Computed values

[DD-RSH-CAM] Y3Al5O12 garnet, N_O defect (remark: an unsure finite-size correction; the carriers may be the host's own; a charge may not be stable; the host's gap may be too wide; this method missed its lab check): (+4/+5) CTL above the VBM = 1.60 eV, (+4/+5) CTL below the CBM = 6.49 eV
[HSE06] beta-Si3N4, Pd_Si defect, net magnetization 1 μB (q = -3), 0 μB (q = -4) (remark: an unsure charge correction): (-4/-3) CTL above the VBM = 4.55 eV, (-4/-3) CTL below the CBM = 1.22 eV